Simulation summary

- amorphous InGaZnO4 (a-InGaZnO4), O atom (bonded to 1 In and 2 Ga; 2.30 Å from the defect) at interstitial H (charge -1; as a hydroxyl; nearest metals Ga at 2.4 Å, Ga at 2.5 Å, Zn at 2.8 Å, Ga at 2.9 Å and Ga at 3.1 Å): r²SCAN (remark: such values missed their lab check; a learned potential made the glass; metals trap two of the electrons, and in HSE06 such forms are almost never as stable as charge +1) quadrupole coupling C_Q of ¹⁷O 4.43 MHz, field-gradient asymmetry η 0.19
- In-Ga-O in the amorphous phase (In:Ga at. ratio 3:1), O atom (bonded to 4 In; 3.20 Å from the defect) at an O vacancy (charge 0; the missing O was bonded to 3 In and 1 Ga; nearest metals In at 1.9 Å, In at 2.2 Å, In at 2.5 Å, Ga at 3.1 Å and Ga at 3.5 Å): LAK on r²SCAN geometries (remark: such values missed their lab check; a learned potential made the glass; it may ionize in a larger cell; includes a lasting rearrangement of the glass) quadrupole coupling C_Q of ¹⁷O -2.68 MHz